1. GaAl3PAs3 (P3m1): r2SCAN meta-GGA average volume per atom 22.2 A^3/atom
2. Al4GaN2P3 (No. 160): r2SCAN meta-GGA formation energy -0.65 eV/atom